Simulation summary

La₄InSnGe₄ (P4/m, #83) was studied in DFT (r2SCAN), where its V/N equals 26.5 A^3/atom.

Zr3CrSe6 (R-3) was studied in N12, where its V/N equals 20.5 A^3/atom.

HgPbS₂ (P-4m2, #115) was studied in DFT-PBEsol, where its V/N equals 29.8 A^3/atom.

Within MACE-MPA-0 (machine-learned potential), NaBaCdBi (F-43m, #216) is found to have a V/N of 34.6 A^3/atom.

Within DFT (r2SCAN), MoCo₃Si₄ (R3, #146) is found to have a V/N of 11.8 A^3/atom.

Within DFT (LDA), Nb2Co4Al3 (P-3m1) (remark: doubtful) is found to have a V/N of 12.7 A^3/atom.

Within AM05, Ca₃ZnO (Pm-3m, #221) (+2% biaxial strain in the (110) plane) is found to have a V/N of 22.3 A^3/atom.

WMo (Fd-3m, #227) was studied in DFT-PBEsol, where its V/N equals 15.5 A^3/atom.

Within MACE-MPA-0 (machine-learned potential), TiSi (Cmmm, #65) is found to have a V/N of 14.4 A^3/atom.

Sc₄MgZnGa₂ (P4/mmm, #123) was studied in DFT-PBEsol, where its V/N equals 18.8 A^3/atom.

Within DFT-PBEsol, Zr₆GeSb₂ (P-62m, #189) (P-62m order with 42% unlike pairs) is found to have a V/N of 21.3 A^3/atom.

Within SevenNet-0 (machine-learned potential), Cd2Sn2S3Te (Cm) is found to have a V/N of 26.5 A^3/atom.